Calculations on BeCd3Te4 [P3m1] with r²SCAN yield an energy of formation of -0.47 eV per atom.
With r²SCAN, we obtain for monoclinic Na2InAlSe2S2 [C2, monoclinic] a static permittivity of 7.6.